Simulation summary

r2SCAN meta-GGA gives Zn(IO3)2 [P21] a mean atomic volume of 14.9 Å³ per atom. r²SCAN+U predicts that MgNiMnF6 [P-31c] has an electric field gradient V_zz at F of -6.74 ×10²¹ V/m² and a F quadrupolar asymmetry parameter η_Q of 0.81. r2SCAN meta-GGA gives K6U2Mo4O21 [P-1] a single-crystal elastic constant C45 of 2.4 GPa, a single-crystal elastic constant C46 of -1.2 GPa and a single-crystal elastic constant C56 of 4.7 GPa. r²SCAN shifted to the HSE06 gap + spin-orbit coupling predicts that Rb2LiPbBr5 [Cmc21] has a photon energy hν at the 1 per micron onset of direct absorption of 3.40 eV, a calculated blueshift of the absorption onset from the bandgap of 0.11 eV, a photon energy hν at the 10 per micron onset of direct absorption of 3.90 eV, an absorption coefficient at 589 nm from direct transitions of 0.00 per μm and an ideal solar cell efficiency for a 0.5 μm thick absorber with direct absorption only of 1.6 %. r2SCAN meta-GGA predicts that VRu5Ga4 [P4/mmm] has a formation energy from the elements of -0.40 eV per atom. r2SCAN meta-GGA predicts that GdLuO3 [Pnma] has an effective mass of electrons along the crystallographic c axis of 37 m_e and a m_e* along a of 49 m_e. r2SCAN meta-GGA gives Sc4Pd5Pt4 [I4/m] an electric field gradient V_zz at Sc of -1.78 ×10²¹ V/m², a Sc quadrupolar asymmetry parameter η_Q of 0.26, an abs(C_Q) for Sc of 9.45 MHz and a highest nuclear quadrupole resonance frequency of scandium of 2.01 MHz. r2SCAN meta-GGA predicts that Ca3Mg9Ag2 [Immm] has an imaginary part of the interband dielectric function at 0.5 eV of 98, an imaginary part of the interband dielectric function at 0.75 eV of 58, an imaginary part of the interband dielectric function at 1 eV of 33, an imaginary part of the interband dielectric function at 1.25 eV of 19, an imaginary part of the interband dielectric function at 1.5 eV of 11 and an imaginary part of the interband dielectric function at 2 eV of 7.5. r²SCAN+rVV10 predicts that BaZr3Se6 [P21/m] has a number of 5p electrons per barium atom in filled states of 6.0, an occupied Ba 5p band center relative to the Fermi level of -14.12 eV, a number of 4d electrons per zirconium atom in filled states of 2.8, a number of 4p electrons per selenium atom in filled states of 4.7 and an occupied Se 4p band center relative to the Fermi level of -3.72 eV. r2SCAN meta-GGA predicts that YV2B6 [P6/mmm] has an absorption cross section per particle volume (C_abs/V) for a small sphere immersed in water, 400 to 700 nm of 14 μm²/μm³ and an absorption cross section per particle volume (C_abs/V) for a small sphere immersed in water, 700 to 1350 nm of 4.6 μm²/μm³. r2SCAN meta-GGA predicts that BaCa3Ni [Pm-3m] has an unscreened plasma energy of the conduction electrons of 2.45 eV, a lowest volume plasmon energy E_p of 4.77 eV, a width of the transparent region above the plasmon frequency of 0.00 eV, a plasmonic FOM (−Re ε/Im ε) at 633 nm of 0.47, an α_s (opaque sample) of 46 % and a light transmittance τ_v of a 10 nm layer of 43 %. r2SCAN meta-GGA predicts that NiPtGe2 [P21/m] has a single-crystal elastic constant C44 of 57.8 GPa, a single-crystal elastic constant C55 of 102 GPa, a single-crystal elastic constant C66 of 91.1 GPa, a single-crystal elastic constant C15 of -1.9 GPa, a single-crystal elastic constant C25 of -11.4 GPa and a single-crystal elastic constant C35 of -2.1 GPa.